Simulation summary

Crystal & System & Functional & Remark & Thermodynamic transition level ε(0/-1) relative to the valence band maximum of amorphous SiO$_2$ [eV] & Depth of the (0/-1) defect level below the conduction band edge of amorphous SiO$_2$ [eV] \\
\hline
interstitial H near the interface of SiO2 on 4H-SiC(1-100) & 1.7 Å into the amorphous SiO2 from interface 1, bonded to 1 O at charge +1, bonded to 1 O at charge -1 & HSE06 & one site in one model; its rebonding leaves an atom further out short of a bond; involves a charge that breaks a bond of the interface's own; the H stays a proton, with its electrons on the stack's own atoms; this method missed its lab check & 4.15 & 3.32 \\